carbon as an impurity at the asymmetrical 22° (10 -9 -1 7)//(5 -11 6 7) boundary in h.c.p. ruthenium, lowest arrangement found, 3.37 solute atoms per nm²
functional: r2SCAN meta-GGA
shortest C-Ru contact: 1.98 Å
Bader charge averaged over the carbon impurity atoms: -0.80 e
mean Voronoi volume V$_{Vor}$ per C impurity atom: 10.1 Å3